DFT results

A surface Ti atom (bonded to 5 O, and to O of the adsorbate; 1.4 Å below the adsorbate-free surface's top heavy atom) beside the adsorbed product of the step O-TiF3* + H2O → O-TiF2(OH)* + HF (earlier: TiF4 binds at O-H and loses F as HF) on (001)-oriented anatase TiO2 after surface hydroxylation (4.7 × 10¹⁴ terminal OH groups/cm²) (areal coverage of 0.78 per square nanometer) was studied in PBEsol ΔSCF on r2SCAN+rVV10 geometries (remark: its lab check passed, but had no case like this; the real surface's full reconstruction is left out; its calibration, in a metal, may not carry over; the product may have lower forms; less sure for a transition metal in a compound), where its Ti 2p3/2 core-level binding energy (CLBE, from the surface's pre-adsorption vacuum level, aligned to one measured peak) equals 462.98 eV.
A Ti atom (bonded to 4 O, and to N of the surface) of intact adsorbed Ti(OMe)4 on β-Si3N4 (0001) with surface densities of 6.0 nm⁻² for NH2 and 6.0 nm⁻² for NH (areal coverage of 0.67 per square nanometer) was studied in HSE06 ΔSCF on r2SCAN+rVV10 geometries (remark: its lab check passed, but had no case like this; its calibration, in a metal, may not carry over; less sure, as electrons probably drifted into a level that the hole pulls down; less sure for a transition metal in a compound), where its Ti 2p3/2 core-level binding energy (CLBE, from the surface's pre-adsorption vacuum level, aligned to one measured peak) equals 461.53 eV.
A Ti atom (in C6H18N3Ti; bonded to 3 N, and to As of the surface) of the adsorbed product of the step Ti(NMe2)4 → Ti(NMe2)3* + NMe2* on clean GaAs(110) (areal coverage of 0.74 per square nanometer) was studied in PBEsol ΔSCF on r2SCAN+rVV10 geometries (remark: its lab check passed, but had no case like this; its calibration, in a metal, may not carry over; the product may have lower forms; less sure, as electrons probably drifted into a level that the hole pulls down; less sure for a transition metal in a compound), where its Ti 2p3/2 core-level binding energy (CLBE, from the surface's pre-adsorption vacuum level, aligned to one measured peak) equals 460.40 eV.
A Ti atom (bonded to 2 O at 1.97 to 2.16 Å, 2 N at 1.99 to 2.05 Å and 1 F at 2.22 Å; bonded to the added F; in the electrode's outer plane that the polarization points towards) at F on O's site (1.1 Å outside the electrode's outer plane that the polarization points towards) in a stack of Hf0.5Zr0.5O2 (orthorhombic) between TiN(111) contacts was studied in LAK ΔSCF on r2SCAN geometries (remark: atoms' shifts narrowly missed their lab check; one small model of the interface; includes a wider rearrangement of the stack; atoms move off their sites; the stack's own moments are left out), where its Ti 2p3/2 CEBE (zero at EF, scale calibrated to one measured line) equals 454.52 eV and its Ti 2p core-level shift relative to the mean binding energy inside the defect-free electrode equals -0.47 eV.
Within HSE06 ΔSCF, an added Ti atom (bonded to 6 O at 1.79 to 2.22 Å; 2.4 Å into the amorphous InGa3Zn2O8 from the interface) at Ti on Ga's site with added H (charge +2; 2.7 Å into the amorphous InGa3Zn2O8 from the interface) in a stack of a-HfO2/a-InGa3Zn2O8 stack (remark: atoms' shifts narrowly missed their lab check; one small model of the interface; includes a wider rearrangement of the stack) is found to have a XPS binding energy of Ti 2p3/2 from the valence-band edge of amorphous InGa3Zn2O8, with single-line calibration to experiment of 455.55 eV.
Within r2SCAN ΔSCF on r2SCAN+rVV10 geometries, a surface Ti atom (bonded to 5 N, and to O of the adsorbate; 0.1 Å below the adsorbate-free surface's top heavy atom; one of 2 alike) beside intact adsorbed RuCpEt(CO)2 on clean TiN(100) (areal coverage of 0.86 per square nanometer) (remark: its lab check passed, but had no case like this; its calibration, in a metal, may not carry over) is found to have a binding energy of the Ti 2p3/2 photoemission line (zero at the Fermi level, calibrated using one measured line) of 454.97 eV.
Within PBEsol ΔSCF on HSE06 geometries, an added Ti atom (bonded to 5 O at 1.74 to 2.08 Å; 2.3 Å into the amorphous In3GaZn2O8 from the interface) at Ti on In's site with added H (charge +2; 1.9 Å into the amorphous In3GaZn2O8 from the interface) in a stack of a-Al2O3/a-In3GaZn2O8 stack (remark: atoms' shifts narrowly missed their lab check; one small model of the interface; a final state kept from drawing electrons into an empty level) is found to have a XPS binding energy of Ti 2p3/2 from the valence-band edge of amorphous In3GaZn2O8, with single-line calibration to experiment of 456.81 eV.
Within HSE06 ΔSCF on r2SCAN+rVV10 geometries, a Ti atom (in C9H21O3Ti; bonded to 3 O, and to 3 O of the surface) of the adsorbed product of the step O-H* + Ti(OiPr)4 → O-Ti(OiPr)3* + iPrOH on chlorinated α-Al2O3(0001), with 5.1 terminal Cl and 5.1 bridging OH per nm² (coverage 0.73 per nm²) (remark: its lab check passed, but had no case like this; its calibration, in a metal, may not carry over; the product may have lower forms; less sure, as electrons probably drifted into a level that the hole pulls down; less sure for a transition metal in a compound) is found to have a Ti 2p3/2 core-level binding energy (CLBE, from the surface's pre-adsorption vacuum level, aligned to one measured peak) of 465.12 eV.
A Ti atom (in C6H18N3Ti; bonded to 3 N, and to 2 Co of the surface) of the adsorbed product of the step Ti(NMe2)4 → Ti(NMe2)3* + NMe2* on bare Co(0001) surface (areal coverage of 1.19 per square nanometer) was studied in RPBE ΔSCF on r2SCAN+rVV10 geometries (remark: its lab check passed, but had no case like this; its calibration, in a metal, may not carry over; the product may have lower forms; less sure for a transition metal in a compound), where its binding energy of the Ti 2p3/2 photoemission line (zero at the Fermi level, calibrated using one measured line) equals 454.74 eV.
A Ti atom (bonded to 5 N at 2.05 to 2.19 Å and 1 O at 2.17 Å; bonded to the added O; 4.2 Å into the electrode from the electrode's outer plane) at O on N's site (4.2 Å into the electrode from the electrode's outer plane) in a stack of TiN(001)/amorphous SiO2/TiN(001) with an excess of 1.7 O atoms nm⁻² was studied in r2SCAN ΔSCF (remark: atoms' shifts narrowly missed their lab check; one small model of the interface), where its Ti 2p3/2 CEBE (zero at EF, scale calibrated to one measured line) equals 454.97 eV and its Ti 2p core-level shift relative to the mean binding energy inside the defect-free electrode equals -0.13 eV.
A Ti atom (bonded to 5 N at 1.93 to 2.13 Å; 2.2 Å from the defect's centre; in the electrode's outer plane) at an O vacancy (1.9 Å into the amorphous Ta2O5 from the electrode's outer plane) in a stack of TiN(001)/amorphous Ta2O5/TiN(001) with an excess of 5.2 O atoms nm⁻² was studied in r2SCAN ΔSCF (remark: atoms' shifts narrowly missed their lab check; one small model of the interface; a lower structure may be missing), where its Ti 2p3/2 CEBE (zero at EF, scale calibrated to one measured line) equals 455.59 eV and its Ti 2p core-level shift relative to the mean binding energy inside the defect-free electrode equals 0.54 eV.
A Ti atom (bonded to 4 O, and to 2 Ni of the surface) of intact adsorbed Ti(OMe)4 on clean (010) face of orthorhombic NiSi (Pnma, shortest axis b) (areal coverage of 0.89 per square nanometer) was studied in r2SCAN ΔSCF on r2SCAN+rVV10 geometries (remark: its lab check passed, but had no case like this; the thin slab distorts; the surface is metastable, as it has a lower form; partly dissociated, with a bond stretched by over 18%; its calibration, in a metal, may not carry over; less sure for a transition metal in a compound), where its binding energy of the Ti 2p3/2 photoemission line (zero at the Fermi level, calibrated using one measured line) equals 455.47 eV.
A surface Ti atom (bonded to H and 9 Ti; 0.1 Å below the adsorbate-free surface's top heavy atom; one of 2 alike) beside the adsorbed product of the step SiH4 → SiH3* + H* on bare Ti(0001) surface (areal coverage of 0.84 per square nanometer) was studied in PBEsol ΔSCF on r2SCAN+rVV10 geometries (remark: its lab check passed, but had no case like this; the product may have lower forms), where its binding energy of the Ti 2p3/2 photoemission line (zero at the Fermi level, calibrated using one measured line) equals 453.73 eV and its Ti 2p3/2 BE shift from the substrate signal equals 0.00 eV.
Within r2SCAN ΔSCF on r2SCAN+rVV10 geometries, a surface Ti atom (bonded to 6 Si, and to N, O and C of the adsorbate; level with the adsorbate-free surface's top heavy atom) beside reacted Co(CO)3(NO) (split into C3CoO3 (on Si and Ti), N (on Si and Ti) and O (on Si and Ti)) on clean C54 TiSi2(001) surface (areal coverage of 0.64 per square nanometer) (remark: its lab check passed, but had no case like this; the thin slab distorts; the surface is metastable, as it has a lower form; its calibration, in a metal, may not carry over; other products may be lower) is found to have a binding energy of the Ti 2p3/2 photoemission line (zero at the Fermi level, calibrated using one measured line) of 454.08 eV.
Within r2SCAN ΔSCF on r2SCAN+rVV10 geometries, a Ti atom (in C6H18N3Ti; bonded to 3 N, and to F of the surface) of reacted Ti(NMe2)4 (split into C6H18FN3Ti (with F from the slab, with no bond to the surface) and C2H6N (on Si)) on Si(100)-(2×1), with one F on each dimer atom (coverage 0.85 per nm²) (remark: its lab check passed, but had no case like this; its calibration, in a metal, may not carry over; other products may be lower; less sure for a transition metal in a compound) is found to have a Ti 2p3/2 core-level binding energy (CLBE, from the surface's pre-adsorption vacuum level, aligned to one measured peak) of 461.77 eV.
A Ti atom (in Br2Ti; bonded to 2 Br, and to 2 O of the surface) of the adsorbed product of the step O-H* + O-TiBr3* → (O)2TiBr2* + HBr (earlier: TiBr4 binds at O-H and loses Br as HBr) on amorphous SiO2 with 4.1 OH groups/nm² (areal coverage of 0.69 per square nanometer) was studied in r2SCAN ΔSCF on r2SCAN+rVV10 geometries (remark: its lab check passed, but had no case like this; one small patch, and a learned potential made the glass; the surface is metastable, as it has a lower form; its calibration, in a metal, may not carry over; the product may have lower forms; less sure for a transition metal in a compound), where its Ti 2p3/2 core-level binding energy (CLBE, from the surface's pre-adsorption vacuum level, aligned to one measured peak) equals 463.75 eV.